We ran rev-vdW-DF2 on the bond-breaking step MoOCl4* → MoCl4* + oxygen adatom on molybdenum (321) with a preadsorbed CO density of 7.2 nm⁻² (1.11 nm² of surface per periodic cell) (remark: this method missed its lab check on clean surfaces' barriers; the saddle has no imaginary mode on a rigid slab; the layer rearranges into a higher form than its reference, and a lower one may exist; the clean surface's value is doubtful; further bonds break past the saddle) and found that its difference in gas-referenced transition-state energy between the covered and clean surfaces (covered − clean) is 2.26 eV.